{"compound": "interface-adjacent O vacancy in the SiO2/4H-SiC(1-100) heterostructure", "system": "1.2 Å into the amorphous SiO2 from interface 2, at a site bonded to 2 Si, Fermi level at the VBM of 4H-SiC, against O2 molecules", "method": "HISS", "remark": "one site in one model; not checked against measurements", "formation energy of the defect with charge q = +2 [eV]": 5.34, "formation energy of the defect with charge q = +1 [eV]": 5.84, "formation energy of the defect with charge q = 0 [eV]": 6.17}
{"compound": "N2 molecule at an interstitial site in amorphous InGaZnO with an In:Ga:Zn ratio of 3:1:1", "system": "cavity-adjacent position occupied in the 0 charge state by molecular N2, both N atoms uncoordinated by metal, εF at the CBM, chemical potential taken from N2 gas", "method": "DD-PBE0", "remark": "a learned potential made the glass; not checked against measurements; without dispersion; one site in one model", "formation energy at charge 0 [eV]": 0.38}
{"compound": "Cu(111) with adsorbed CF3C(O)2CHC(CF3)O", "method": "r2SCAN+rVV10//rev-vdW-DF2", "remark": "the same calculation in rev-vdW-DF2 missed its lab check", "formation energy referenced to gas-phase H2O, CH4, HF and H2 [eV]": 9.99}
{"compound": "CH2C(CH)NCH adsorbate on CoSi2(111), Si-terminated", "method": "optB88-vdW//rev-vdW-DF2", "remark": "the same calculation in rev-vdW-DF2 missed its lab check", "formation energy relative to CH4(g), NH3(g) and H2(g) [eV]": 5.13}
{"compound": "Ta(HCl)(NH)Cl4 adsorbed on N-terminated ε-TaN(10-11)", "method": "rev-vdW-DF2", "remark": "this method missed its lab check", "ΔEf [Ta(s), HCl(g), NH3(g), H2(g) reference] [eV]": -7.06}
{"compound": "Ir(111) with adsorbed CHCHCHCHCHO", "method": "RPBE//rev-vdW-DF2", "remark": "the same calculation in rev-vdW-DF2 missed its lab check; some starts fell apart, so it may be short-lived", "formation energy relative to CH4(g), H2O(g) and H2(g) [eV]": 6.79}
{"compound": "SiHF on Si-terminated C54-TiSi2(111)", "method": "r2SCAN+rVV10//rev-vdW-DF2", "remark": "the same calculation in rev-vdW-DF2 missed its lab check", "formation energy relative to HF(g), SiH4(g) and H2(g) [eV]": -1.63}
{"compound": "Mo(NH)(PF3)2 on β-Mo2N(001) with both Mo and N atoms in the terminating layer", "method": "rev-vdW-DF2", "remark": "this method missed its lab check", "energy of formation from Mo(s), HF(g), PH3(g), NH3(g) and H2(g) [eV]": -5.20}
{"compound": "N2 molecule at an interstitial site in amorphous InGaZnO with an In:Ga:Zn ratio of 5:1:3", "system": "adjacent to a void, where the charge 0 state is an N2 molecule with one N bound to Zn (2.24 Å) and one bound to no metal, Fermi energy at the conduction band edge, relative to gaseous N2", "method": "r²SCAN", "remark": "a learned potential made the glass; not checked against measurements; without dispersion; one site in one model", "formation energy at charge 0 [eV]": 1.42}
{"compound": "N on O's site in amorphous InGaZnO4 of low density (5.53 g/cm³)", "system": "at an O site originally bonded to Ga at 1.83 Å, Zn at 1.98 Å, In at 2.16 Å, Zn at 2.49 Å, Fermi level at the conduction band minimum, against ½N2 and ½O2", "method": "r²SCAN", "remark": "a learned potential made the glass; not checked against measurements, and a related check on crystals missed; one site in one model", "formation energy at charge +1 [eV]": 5.84, "formation energy at charge -1 [eV]": 3.99}
{"compound": "Al(hfac) adsorbed on Al-terminated θ-CuAl2(001)", "system": "hfac: hexafluoroacetylacetonate", "method": "rev-vdW-DF2", "remark": "this method missed its lab check", "energy of formation from Al(s), H2O(g), CH4(g), HF(g) and H2(g) [eV]": 6.97}
{"compound": "COOH adsorbed on Si-terminated IrSi(011) (axes b < a < c)", "method": "rev-vdW-DF2", "remark": "this method missed its lab check", "formation energy relative to H2O(g), CH4(g) and H2(g) [eV]": 0.76}
{"compound": "incoming B atom adsorbed on Mo(110) with 8.0 O per nm² already on the surface", "system": "slab cell with a surface area of 1.12 nm²", "method": "RPBE//rev-vdW-DF2", "remark": "the same calculation in rev-vdW-DF2 missed its lab check on clean surfaces", "E_form using BH3 gas and H2 gas as references [eV]": -0.32, "ΔΔE_ads vs. clean surface (positive = weaker binding) [eV]": 0.45}
{"compound": "interstitial O in amorphous Ga-Zn oxide (Ga:Zn = 1:1)", "system": "at a site where it rests at charge 0 as a peroxide ion, with O bonded to Ga at 1.98 Å, Zn at 2.15 Å, and O bonded to Ga at 1.92 Å, Zn at 1.98 Å, Zn at 2.15 Å, Fermi level at the conduction band minimum, against ½O2", "method": "r²SCAN", "remark": "a learned potential made the glass; not checked against measurements, and a related check on crystals missed; one site in one model", "formation energy at charge 0 [eV]": 0.87, "formation energy at charge -2 [eV]": -1.27}
{"compound": "CH2C(C)CH2 adsorbate on Al3Ta(110), Al-terminated", "method": "optB88-vdW//rev-vdW-DF2", "remark": "the same calculation in rev-vdW-DF2 missed its lab check", "E_form using CH4 gas and H2 gas as references [eV]": 4.37}
{"compound": "Rh(cod)Cp adsorbed on Rh(111) precovered with 10.2 H per nm²", "system": "1.57 nm² cell, cod: 1,5-cyclooctadiene", "method": "r2SCAN+rVV10//rev-vdW-DF2", "remark": "the same calculation in rev-vdW-DF2 missed its lab check on clean surfaces; the slab's lower magnetic state isn't used", "formation energy (against Rh(cod)Cp(g)) [eV]": -1.79, "ΔΔE_ads vs. clean surface (positive = weaker binding) [eV]": 0.14}
{"compound": "interface-adjacent O vacancy in the Al2O3/4H-SiC(0001) heterostructure", "system": "5.3 Å into the amorphous Al2O3 from interface 2, the C face, (000-1), of 4H-SiC against Al2O3, at a site bonded to 3 Al, Fermi level at the VBM of 4H-SiC, against O2 molecules", "method": "r²SCAN", "remark": "one site in one model; not converged with the cell's size; not checked against measurements", "formation energy of the defect with charge q = 0 [eV]": 6.75}
{"compound": "interstitial H near the interface of Hf0.5Zr0.5O2/SiO2 on Si(001)", "system": "2.8 Å into the amorphous SiO2 from interface 3, the second interface of SiO2 with Hf0.5Zr0.5O2, bonded to 1 O at charge +1, bonded to 1 Hf at charge -1, Fermi level at the VBM of Si, against H2 molecules", "method": "HISS", "remark": "one site in one model; not checked against measurements", "formation energy of the defect with charge q = +1 [eV]": -0.31, "formation energy of the defect with charge q = -1 [eV]": 1.48}
{"compound": "adsorbed H atom on CN-precovered Ru(0001), CN precoverage 3.9 × 10¹⁴ cm⁻²", "system": "slab cell with a surface area of 1.02 nm²", "method": "r2SCAN+rVV10//rev-vdW-DF2", "remark": "the same calculation in rev-vdW-DF2 missed its lab check on clean surfaces", "formation energy relative to H2(g) [eV]": -0.58, "ΔΔE_ads vs. clean surface (positive = weaker binding) [eV]": 0.15}
{"compound": "interstitial O near the interface of amorphous SiO2 on amorphous InGaZnO4", "system": "1.6 Å into the amorphous SiO2 from interface 2, bonded to 2 O at charge +2, bonded to 2 Si at charge -2, Fermi level at the VBM of amorphous InGaZnO4, against O2 molecules", "method": "HSE06", "remark": "one site in one model; not converged with the cell's size; not checked against measurements", "formation energy of the defect with charge q = 0 [eV]": 1.34}
{"compound": "extra O atom at an interstitial site near the amorphous Al2O3/amorphous InGaZnO4 interface", "system": "d = 0.5 Å from interface 1 into a-InGaZnO4, bonding: 1 O (q = +2), 2 Ga + 1 Zn (q = -2), EF = VBM of a-InGaZnO4, reference: molecular O2", "method": "HSE06", "remark": "one site in one model; includes a wider rearrangement of the stack; the defect moves or rebonds away from this site; not converged with the cell's size; not checked against measurements", "formation energy of the defect with charge q = -2 [eV]": 4.30}
{"compound": "O-vacancy defect near the interface of an amorphous Hf0.5Zr0.5O2 film on amorphous SiO2", "system": "d = 2.7 Å from interface 1 into a-Hf0.5Zr0.5O2, first shell 2 Hf / 1 Zr, EF = EV (a-Hf0.5Zr0.5O2), μ ref. O2 molecule", "method": "HSE06", "remark": "one site in one model; not checked against measurements", "formation energy of the defect with charge q = 0 [eV]": 6.39}
{"compound": "SiH2Br adsorbed on Si-terminated hexagonal MoSi2(10-11)", "method": "rev-vdW-DF2", "remark": "this method missed its lab check; some starts fell apart, so it may be short-lived", "formation energy relative to SiH4(g), HBr(g) and H2(g) [eV]": -1.54}
{"compound": "a Si vacancy near the interface of Si3N4 on Si(001)", "system": "2.5 Å into the Si from interface 2, at a site bonded to 4 Si, Fermi level at the VBM of Si, against Si", "method": "r²SCAN", "remark": "one site in one model; includes a wider rearrangement of the stack; not converged with the cell's size; not checked against measurements", "formation energy of the defect with charge q = -1 [eV]": 2.05}
{"compound": "(H2)_i in a-Ga2O3", "system": "averaged over sites bordering voids, Fermi level at the bottom of the conduction band, H2 gas as reference", "method": "HSE06", "remark": "a learned potential made the glass; not checked against measurements", "E_f(intact H2, q = 0) [eV]": 0.22}
{"compound": "single H trapped at an O vacancy in amorphous Ga–Zn–O with an Ga:Zn cation ratio of 1:5", "system": "averaged across sites, EF at the CBM, relative to half the O2 and half the H2 energies", "method": "DD-PBE0", "remark": "a learned potential made the glass; not checked against measurements", "formation energy at charge +1 [eV]": 3.67}
{"compound": "CH2CNCH2 adsorbate on the Ni/Si-terminated NiSi(111) facet", "method": "rev-vdW-DF2", "remark": "this method missed its lab check; the surface itself rearranges", "formation energy relative to CH4(g), NH3(g) and H2(g) [eV]": 3.00}
{"compound": "surface-bound HfCl on (210)-oriented HfSi (silicon termination, axial lengths b < c < a)", "method": "rev-vdW-DF2", "remark": "this method missed its lab check", "formation energy referenced to solid Hf and gas-phase HCl and H2 [eV]": -1.27}
{"compound": "F interstitial in amorphous In-Ga-Zn-O (In:Ga:Zn = 10:1:1)", "system": "fluoride site in the -1 state, F bound to 2 In (2.03, 2.08 Å), EF at the CB edge, ref. ½F2", "method": "HISS", "remark": "a learned potential made the glass; not checked against measurements; one site in one model", "formation energy at charge -1 [eV]": -3.46}
{"compound": "substitutional Cl on the O site in amorphous In-Ga-O (In:Ga = 3:1)", "system": "averaged across sites, EF at the CBM, relative to half the Cl2 and half the O2 energies", "method": "DD-PBE0", "remark": "a learned potential made the glass; not checked against measurements; the sites that gave a value needn't be typical; some sites trap no further electrons; some of its traps are shallow in r2SCAN, and may ionise in a larger cell", "formation energy at charge -1 [eV]": 3.46}
{"compound": "N_O defect in a-In-Ga-Zn-O with a cation ratio of In:Ga:Zn = 4:2:3", "system": "threefold O site in the pristine host with Zn at 1.90 Å and In at 2.05 and 2.19 Å, EF = EC, ½N2 and ½O2 as references", "method": "HISS", "remark": "a learned potential made the glass; not checked against measurements, and a related check on crystals missed; one site in one model; may include the glass's own relaxation", "formation energy at charge +1 [eV]": 5.71, "formation energy at charge -1 [eV]": 3.71}
{"compound": "surface-bound SiH3SiHSiH3 on (210)-oriented TiSi (silicon termination, axial lengths b < c < a)", "method": "r2SCAN+rVV10//rev-vdW-DF2", "remark": "the same calculation in rev-vdW-DF2 missed its lab check", "E_form using SiH4 gas and H2 gas as references [eV]": -2.13}